[DFT-LDA] YHBr2 (P63/mmc) (remark: without LO-TO splitting): top zone-centre optical mode = 1198 cm⁻¹
[hybrid DFT (HSE06)] ZrP (R3m): calculated Eg = 0.00 eV